[PBEsol on r²SCAN geometries] CdTe (F-43m, #216), glide on (111) with slip vector 1/2[1-10], in the shuffle set, with 10×10²⁰ free electrons per cm³ (remark: not checked against measurements): γus (normal relaxation only) = 328 mJ/m²
[RPBE on r²SCAN geometries] Cu (Fm-3m, #225), glide on (111) with slip vector 1/6[11-2], under 2% compressive biaxial strain in the plane (remark: not checked against measurements): γus (normal relaxation only) = 141 mJ/m², generalised stacking fault energy at complete slip, with relaxation restricted to the normal direction = 35.9 mJ/m²
[HSE06 on r²SCAN geometries] InAs (F-43m, #216), glide on (111) with slip vector 1/6[11-2], in the glide set, with 10×10²⁰ free holes per cm³ (remark: not checked against measurements; the cell has little or no gap): γus (normal relaxation only) = 819 mJ/m², generalised stacking fault energy at complete slip, with relaxation restricted to the normal direction = 23.7 mJ/m²
[LDA on r²SCAN geometries] SnAg3 (Pmmn, #59), slip on (010) with slip vector [100], between atomic planes 2.40 Å apart, axes b < c < a (remark: not checked against measurements): unstable SFE with both in-plane and out-of-plane relaxation = 290 mJ/m²
[LDA on r²SCAN geometries] GaN (P6_3mc, #186), glide on (10-10) with slip vector 1/3[-12-10], between atomic planes 1.84 Å apart, with 10×10²⁰ free electrons per cm³ (remark: not checked against measurements): γus (normal relaxation only) = 2426 mJ/m²
[PBEsol on r²SCAN geometries] Ge (Fd-3m, #227), glide on (111) with slip vector 1/2[1-10], in the shuffle set, with 2×10²⁰ free holes per cm³ (remark: not checked against measurements): γus (normal relaxation only) = 1205 mJ/m²
[RPBE on r²SCAN geometries] Sc (P6_3/mmc, #194), glide on (11-22) with slip vector 1/3[-1-123] (remark: not checked against measurements): γus (normal relaxation only) = 811 mJ/m²
[LDA on r²SCAN geometries] Os (P63/mmc), slip by 1/3[2-1-10] on (0001) (remark: not checked against measurements): γus (normal relaxation only) = 2075 mJ/m²
[PBEsol on r²SCAN geometries] AlN (P63mc), slip by 1/3[-12-10] on (10-10), between atomic planes 1.79 Å apart, with 10×10²⁰ free electrons per cm³ (remark: not checked against measurements): γus (normal relaxation only) = 2373 mJ/m²
[r²SCAN] ZnSe (F-43m, #216), glide on (111) with slip vector 1/6[11-2], in the glide set (remark: not checked against measurements): γus (normal relaxation only) = 714 mJ/m², normalised shear displacement at the peak of the γ-line, out-of-plane relaxation only = 0.5, ideal shear strength (atoms relaxed only normal to the slip plane) = 10.30 GPa, generalised stacking fault energy at complete slip, with relaxation restricted to the normal direction = 18.8 mJ/m²
[PBEsol on r²SCAN geometries] CdS (F-43m, #216), glide on (110) with slip vector 1/2[1-10] (remark: not checked against measurements): γus (normal relaxation only) = 644 mJ/m²
[r²SCAN] InP (F-43m, #216), glide on (111) with slip vector 1/2[1-10], in the shuffle set, with 2×10²⁰ free electrons per cm³ (remark: not checked against measurements): unstable SFE with both in-plane and out-of-plane relaxation = 856 mJ/m², fraction of the full slip at which the generalized stacking fault energy peaks, also relaxed laterally = 0.5